Computed values

Q: What does rev-vdW-DF2 give for the reaction AlH(Cp)* → AlH* + (Cp)* on Al-terminated θ-CuAl2(001)?
A: The length of the breaking Al-C bond in the transition state is 2.65 angstrom, the imaginary frequency of the transition state (magnitude, rigid slab) is 25 1/cm, the net atomic Bader charges summed over the adsorbate in the transition state is -0.72 e and the E$_{ZPE}$(TS) − E$_{ZPE}$(IS) is -0.06 eV.

Task: estimate the rev-vdW-DF2 result for AlH$_2$(CH$_3$)* → AlH$_2$* + CH$_3$* on Al-terminated RuAl(100).
Answer: length of the breaking Al-C bond in the transition state 3.65 angstrom, imaginary frequency of the transition state (magnitude, rigid slab) 184 1/cm, net atomic Bader charges summed over the adsorbate in the transition state -1.63 e and E$_{ZPE}$(TS) − E$_{ZPE}$(IS) -0.07 eV

Q: What does rev-vdW-DF2 give for the reaction Al(N(CH3)2)(C2H5)2* → Al(N(CH3)2)(C2H5)* + C2H5* on Al/Sc-terminated Al3Sc(111)?
A: The length of the breaking Al-C bond in the transition state is 2.77 angstrom, the imaginary frequency of the transition state (magnitude, rigid slab) is 103 1/cm, the net atomic Bader charges summed over the adsorbate in the transition state is -1.10 e and the E$_{ZPE}$(TS) − E$_{ZPE}$(IS) is -0.03 eV.

Task: estimate the rev-vdW-DF2 result for the surface reaction Al(C2H5)3Cl* + RhCl2* ⟶ Al(C2H5)2Cl* + Rh(C2H5)Cl2* on the Al/Rh-terminated RhAl(110) slab (remark: the saddle is only one stage's, and another may be higher; DFT didn't follow the whole path).
Answer: length of the breaking Al-C bond in the transition state 2.22 angstrom, C-Rh bond length in the transition state (forming bond) 2.39 angstrom, imaginary frequency of the transition state (magnitude, rigid slab) 329 1/cm, net atomic Bader charges summed over the adsorbate in the transition state -1.58 e and E$_{ZPE}$(TS) − E$_{ZPE}$(IS) -0.08 eV

Q: What does rev-vdW-DF2 give for the reaction Al(C2H5)3* → Al(C2H5)2* + C2H5* on Al/Ni-terminated NiAl(110) precovered with 5.3 C2H5 per nm² (supercell area of 0.94 nm²) (remark: counts from the reactant's rearranged layer; the top may be too high, as its layer is in a higher form than the reactant's)?
A: The length of the breaking Al-C bond in the transition state is 2.61 angstrom, the imaginary frequency of the transition state (magnitude, rigid slab) is 88 1/cm, the net atomic Bader charges summed over the adsorbate in the transition state is -0.12 e and the E$_{ZPE}$(TS) − E$_{ZPE}$(IS) is 0.05 eV.

Task: estimate the rev-vdW-DF2 result for the reaction Al(CH3)(Cp)* → Al(Cp)* + CH3* on Al-terminated Al3Ti(110).
Answer: length of the breaking Al-C bond in the transition state 2.56 angstrom, imaginary frequency of the transition state (magnitude, rigid slab) 62 1/cm, net atomic Bader charges summed over the adsorbate in the transition state -0.87 e and E$_{ZPE}$(TS) − E$_{ZPE}$(IS) -0.02 eV

Task: estimate the rev-vdW-DF2 result for Al(CH$_3$)F$_2$* → AlF$_2$* + CH$_3$* on Al-terminated Al$_3$Ta(110).
Answer: length of the breaking Al-C bond in the transition state 3.13 angstrom, imaginary frequency of the transition state (magnitude, rigid slab) 54 1/cm, net atomic Bader charges summed over the adsorbate in the transition state -1.20 e and E$_{ZPE}$(TS) − E$_{ZPE}$(IS) -0.02 eV